{"formula": "gaseous Fe2(CO)6(Se2)", "case": "from the crystal with space group P1̄, 2 formula units per primitive cell", "xc": "r²SCAN on an unrelaxed geometry taken from a crystal", "energy difference E(S = 1) minus E(S = 0) [kJ mol⁻¹]": 178, "energy difference E(S = 2) minus E(S = 0) [kJ mol⁻¹]": 375, "energy difference E(S = 3) minus E(S = 0) [kJ mol⁻¹]": 586, "energy difference E(S = 4) minus E(S = 0) [kJ mol⁻¹]": 918, "energy difference E(S = 5) minus E(S = 0) [kJ mol⁻¹]": 1223}